Simulation summary

* rutile TiO2 with 1 Sn for Ti in 8 formula units, (110) film at 0% biaxial strain, space group C2/m, the ideal rutile cell's axes a ≤ b, single domain at 0 K and fixed strain: DFT-PBEsol (remark: the same calculation in r2SCAN+rVV10 missed its lab check; undoped rutile TiO2 comes out much too soft) permittivity between fields of ±1 MV/cm (normal to the film) 178, polarization induced by 1 MV/cm (normal to the film) 15.64 μC/cm², energy density stored at 1 MV/cm (normal to the film) 6.53 J/cm³
* Si<sub>2</sub>ON<sub>2</sub> (Cmc2<sub>1</sub>, orthorhombic), gold in an interstitial position: r2SCAN with HSE06 band edges (remark: a lower state may be missing; a charge may not be stable; the carriers may be the host's own; a further charge may be stable) highest stable charge 2 e
* ZnInGaO<sub>4</sub> (R3m, rhombohedral), oxygen monovacancy (V_O), neutral defect at the Zn1In3-coordinated O site, ordered configuration: r2SCAN + T-matrix (remark: not checked against measurements; the real, disordered material conducts heat much less well; a lower structure may have been missed; this charge state may not be the stable one) resonant phonon-scattering frequency 1.6 THz
* pristine Ru(0001), In atom (in ClIn; bonded to Cl, and to 3 Ru of the surface) of reacted InCl3 (split into ClIn (on Ru) and 2 × Cl (on Ru)), adsorbate coverage of 0.99 per nm²: r2SCAN on r2SCAN+rVV10 geometries (remark: other products may be lower) Bader charge of In (ground state) 0.79 e, Bader charge of In (with the core hole, counting its charge) 0.77 e, adsorbate's gain of Bader electrons with the core hole (which overstates the charge transfer) 1.00
* an extra W atom in amorphous MoN, relaxed from the largest voids, mean over sites: PBEsol on r2SCAN geometries (remark: the same calculation in r2SCAN missed its lab check; a learned potential made the glass; other atoms move most in some hops; some hops end in hardly any well; single hops understate the barrier to diffusion) barrier of the easiest single hop 1.27 eV, solution energy at the easiest hop's saddle (against bulk W) 1.51 eV
* CoAl (Pm-3m, cubic), isolated 2.99 nm thick (110) slab, 15-atomic-layer-thick film: RPBE on rescaled PBEsol geometries (remark: not checked against measurements) excess energy over the bulk crystal (0 K) 0.095 eV/atom, excess energy per nominal surface area (0 K) 1.96 J/m²
* an isolated pair of neutral V and Au atoms, lowest electronic state found, spin-unrestricted: scalar-relativistic r2SCAN net number of unpaired spins (0.7 Å apart) 4, net number of unpaired spins (0.8 Å apart) 4, net number of unpaired spins (0.9 Å apart) 4, net number of unpaired spins (1 Å apart) 4, net number of unpaired spins (1.1 Å apart) 4, net number of unpaired spins (1.2 Å apart) 4
* hydroxylated wurtzite ZnO(0001) slab carrying 5.6 bridging OH groups per square nanometer, band of the bend of OH bonded to three Zn (the higher in wavenumber of 2 such; 9 modes per cell), slab model with a cell area of 1.1 nm²: r2SCAN+rVV10 (remark: not checked against measurements; the slab has an unscreened polarization field) infrared intensity (per cell, field normal to the surface) 6.5 km/mol
* surface reaction SiH<sub>3</sub>OCH(CH<sub>2</sub>N(CH<sub>3</sub>)<sub>2</sub>)(CH<sub>3</sub>)(ads) → dmap(ads) + SiH<sub>3</sub>(ads) on NiSi<sub>2</sub>(111) (Si termination), dmap: 1-dimethylamino-2-propoxide: harmonic transition-state theory on optB88-vdW//rev-vdW-DF2 (remark: the same calculation in rev-vdW-DF2 missed its lab check on barriers; it probably has a faster way to split) log10 of the forward rate constant in s⁻¹ (200 °C) 5.7, log10 of the forward rate constant in s⁻¹ (300 °C) 6.7, log10 of the forward rate constant in s⁻¹ (400 °C) 7.5, log10 of the backward rate constant in s⁻¹ (300 °C, per site at unit coverages) -1.5, log10 of the reaction probability per collision from the gas (300 °C) -3.1
* bare Rh(111), Cl atom (bonded to 3 Rh of the surface) of reacted ClF3 (split into Cl (on Rh) and 3 × F (on Rh)), coverage 1.01 per nm²: RPBE ΔSCF on r2SCAN+rVV10 geometries (remark: its lab check passed, but had no case like this; other products may be lower) core-level Cl 2p3/2 binding energy (from the Fermi level, calibrated to one measured line) 198.67 eV
* amorphous indium gallium zinc oxide with an atomic ratio of In:Ga:Zn = 1:1:2, O atom (bonded to 1 Ga and 2 Zn; 2.76 Å from the defect) at interstitial H (charge -1; as H on metal; nearest metals Ga at 1.6 Å, Zn at 2.1 Å, Ga at 2.6 Å, Zn at 2.7 Å and Ga at 3.1 Å): HSE06 on r2SCAN geometries (remark: such values missed their lab check; a learned potential made the glass; usually not the lowest form at this charge) quadrupole coupling C_Q of ¹⁷O 4.65 MHz
* hcp Ru(0001) / fluorite PtAl2(110) junction, from bottom to top, 15:4 cell coincidence, strain no more than 1.5%, close-packed rows aligned: r2SCAN + Landauer transport (remark: this method missed its lab check on sharp joins of pure metals; an idealized interface; a lower structure may exist) specific resistance 1.58 fΩ m², mean electron reflection probability (incident from the lower Ru) 75.3 %, mean electron reflection probability (incident from the upper PtAl2) 55.0 %, Landauer conductance per area 0.4118 ×10¹⁵ S/m²
* Si(100)-(2×1), with one H on each dimer atom, etch step (*Si)2(*SiH)SiF + HF(g) → (*Si)2SiF2 + *SiH2 (HF breaking the Si-Si dimer bond; doped with As; As in place of a subsurface Si, two bonds from the site), 1.18 nm² cell: RPBE//r2SCAN+rVV10 (remark: not checked against measurements; a state is metallic, and so sensitive to the k-mesh) adsorption energy before reaction (negative if bound) -0.07 eV
* clean RuAl(110) surface, C atom (bonded to 2 H and 2 C; one of 2 alike) of intact adsorbed tricarbonyl(1,3-cyclohexadiene)ruthenium, adsorbate coverage of 1.00 per nm²: r2SCAN ΔSCF on r2SCAN+rVV10 geometries (remark: not checked against measurements) initial-state part of the C 1s shift (relative to C bonded to 2 H and 2 C in gaseous Ru(chd)(CO)3, after adding the adsorbate-free surface's work function) 0.31 eV
* pristine Ir(111), C atom (bonded to 3 H and Al) of intact adsorbed AlMe2(OiPr), adsorbate coverage of 0.98 per nm²: RPBE ΔSCF on r2SCAN+rVV10 geometries (remark: not checked against measurements; partly dissociated, with a bond stretched by over 18%) core-level C 1s binding-energy shift (relative to C bonded to 3 H and Al in gaseous AlMe2(OiPr), after adding the adsorbate-free surface's work function) -1.06 eV
* monoclinic HfO<sub>2</sub>, tin substituting for hafnium next to a vacancy on the oxygen sublattice, O site type: 3 × Hf at mean 2.08 Å, spin polarization 0 μB at q = 0 and 1 μB at q = -1: HISS (remark: the host also self-traps holes; such values missed their lab check) vertical emission energy if radiative (hole capture at charge -1) 4.30 eV, vertical photoionization energy (hole release from charge 0) 6.53 eV
* SiF<sub>4</sub>* → SiF<sub>3</sub>* + F* on Si-terminated tetragonal MoSi<sub>2</sub>(112) with 7.3 preadsorbed Si atoms/nm², periodic surface cell of 1.24 square nanometres: r2SCAN+rVV10//rev-vdW-DF2 (remark: the same calculation in rev-vdW-DF2 missed its lab check on clean surfaces' barriers; the search may have missed a lower arrangement of the layer) activation barrier from the adsorbed reactant 0.66 eV, energy of the transition state relative to the gas-phase reactant 0.35 eV, energy of the transition state less that on the clean surface, both relative to the gas -0.30 eV
* R-stacked bilayer BN switching from Ab Bc to Ab Ca stacking by interlayer sliding, 1 GPa pressure applied perpendicular to the layers, first letter is the lowest site, anion sites in capitals: r2SCAN+rVV10 (remark: not checked against measurements) energy of a shear domain wall (Frenkel-Kontorova model) 0.852 eV/nm, energy of a tensile domain wall (Frenkel-Kontorova model) 1.357 eV/nm, width of a tensile domain wall (Frenkel-Kontorova model) 9.60 nm
* low-cristobalite SiO<sub>2</sub> (101) facet terminated by single silanols at 4.9/nm², intact adsorbed SiH2(NHtBu)2, adsorbate coverage of 0.61 per nm²: r2SCAN on r2SCAN+rVV10 geometries shift of the vacuum level by the adsorbate (relative to the adsorbate-free surface) -0.76 eV
* amorphous Ga-Zn mixed oxide with a molar Ga-to-Zn ratio of 1:5, O atom (bonded to 4 Zn; 3.12 Å from the defect) at interstitial H (charge +1; as a hydroxyl; nearest metals Zn at 2.4 Å, Zn at 2.5 Å, Zn at 2.5 Å, Zn at 2.6 Å and Zn at 2.6 Å): LAK on r2SCAN geometries (remark: such values missed their lab check; a learned potential made the glass) quadrupole coupling C_Q of ¹⁷O -0.21 MHz
* ordered Hf<sub>0.5</sub>Zr<sub>0.5</sub>O<sub>2</sub> (Pc, monoclinic), oxygen interstitial, polar orthorhombic phase, Hf and Zr in alternate (001) planes, charge -1, spin 1/2, about C1 symmetry, nucleus: O with 1 Zr at 2.05 Å and 2 Hf at 2.05 to 2.19 Å, 2.37 Å from the atom with the most spin: r2SCAN on HSE06 geometries (remark: this charge is never the stable one; in a test radical the isotropic part was over 25% off the all-electron value) isotropic ¹⁷O hyperfine coupling a -5.30 MHz, axial ¹⁷O hyperfine coupling b (A∥ = a + 2b) -3.81 MHz
* Mo (Im-3m, cubic), [1-10]-oriented step edge on the (110) face, non-reconstructed (5 5 -2) vicinal slab, 1 ML step height, 7.8 Å terrace width: RPBE on rescaled PBEsol geometries (remark: such dipoles came out smaller than the few measured ones) step dipole moment per period (positive if it lowers the work function) 0.408 D
* gas-phase dissociation SiHEt2⁻ → SiEt2 + H⁻: ωB97M-V//ωB97X-D3(BJ) (remark: not checked against measurements) dissociation energy at 0 K 3.02 eV
* Ti-substituted Pca2₁ ZrO<sub>2</sub>, 18.8% of cation sites, σ = 0, one Zr<sub>26</sub>Ti<sub>6</sub>O<sub>64</sub> SQS supercell, coherent polarization reversal with polar/spacer layer exchange: HSE06 on r2SCAN+rVV10 geometries (remark: another path to the same state is lower) computed band gap (at the transition state) 4.93 eV